First-principles data

C10H4Cl2N2S in P-1; r²SCAN+rVV10 shifted to the HSE06 gap; direct absorption onset at α = 10 μm⁻¹: 2.51 eV
Sr2RhIrZn6 in R-3m; DFT (r2SCAN); EFG V<sub>zz</sub> (Ir): -1.58 ×10²¹ V/m²; quadrupole asymmetry parameter for iridium: 0.00; Ir quadrupolar coupling constant C<sub>Q</sub> (absolute value): 31.2 MHz; highest pure quadrupole resonance frequency of iridium: 15.6 MHz
Cu2TiSe3 in C2/m, Br on Se's site, site 4i at 0.09 0 0.84; hybrid DFT (HSE06) (remark: further charges may be stable); (1+/0) level relative to the valence band maximum: 0.43 eV; (1+/0) level's depth below the conduction band minimum: 0.41 eV
Ca<sub>5</sub>Ga<sub>2</sub>As<sub>6</sub> in Pbam, mobile holes (h⁺); HSE06 with spin–orbit coupling; S at carrier concentration 1e+21 cm⁻³ and T = 300 K: 7 μV/K
Zr<sub>5</sub>Ir<sub>2</sub>In<sub>4</sub> in Pbam, 193Ir Mössbauer spectrum; DFT (r2SCAN); nuclear quadrupole splitting of Ir: 4.68 mm/s; EFG V<sub>zz</sub> (Ir): 30.0 ×10²¹ V/m²; quadrupole asymmetry parameter for iridium: 0.25
Ba2Sr2BiSbO in I4mm; r²SCAN+rVV10 and r²SCAN; hole polaron effective mass: 0.35 mₑ
CuAl2S4 in I-42m; hybrid DFT (HSE06); largest magnitude of the magnetisation integrated over one Cu-centred atomic sphere: 0.50 μ_B
Rh<sub>6</sub>Ir<sub>2</sub>Cu in C2/m; DFT (r2SCAN); EFG V<sub>zz</sub> (Ir): -3.96 ×10²¹ V/m²; quadrupole asymmetry parameter for iridium: 0.58; Ir quadrupolar coupling constant C<sub>Q</sub> (absolute value): 78.1 MHz; highest pure quadrupole resonance frequency of iridium: 41.2 MHz
PtTeSe/Bi<sub>2</sub>Te<sub>2</sub>Se bilayer; r²SCAN+rVV10 with HSE06 band edges; CBO (top layer − the bottom layer): 0.657 eV
FeRh<sub>6</sub>Pd in P4/mmm; r²SCAN with spin–orbit coupling; magnetocrystalline anisotropy coefficient: 0.26 MJ/m³; magnetocrystalline anisotropy energy: 0.18 meV per magnetic atom
FePdAgAu in P4mm; r²SCAN with spin–orbit coupling; Fe orbital magnetic moment (spin quantization axis along c): 0.053 μ_B; Pd orbital magnetic moment (spin quantization axis along c): 0.027 μ_B; iron orbital moment m<sub>orb</sub> for S ∥ a: 0.025 μ_B; palladium orbital moment m<sub>orb</sub> for S ∥ a: 0.035 μ_B
Sc<sub>2</sub>VAuN in P4/mmm; DFT (r2SCAN); EFG V<sub>zz</sub> (Au): 12.4 ×10²¹ V/m²; quadrupole asymmetry parameter for gold: 0.30; Au quadrupolar coupling constant C<sub>Q</sub> (absolute value): 164 MHz; highest pure quadrupole resonance frequency of gold: 83.3 MHz
β-gallia, Ge substitutional on Ga neighboring an O vacancy defect; hybrid DFT (HSE06) (remark: shallow levels aren't counted); lowest stable charge state: -1 e
ordered Mg<sub>0.25</sub>Hg<sub>0.75</sub>Se in P-43m, Hg interstitial, in the growth that favours it most; r²SCAN+rVV10 with HSE06 band edges (remark: further charges may be stable); formation energy (charge +2, Fermi level at VBM): -0.71 eV; formation energy (charge +1, Fermi level at VBM): 0.04 eV; formation energy (charge 0, Fermi level at VBM): 0.80 eV
Co<sub>3</sub>Cr<sub>3</sub>Te<sub>2</sub>O<sub>16</sub> in Cm; r²SCAN+U; volume magnetization μ<sub>0M</sub>: 0.32 T
CaNiPt2 in R-3m; r²SCAN with spin–orbit coupling; magnetocrystalline anisotropy coefficient: -0.65 MJ/m³; magnetocrystalline anisotropy energy: -0.27 meV per magnetic atom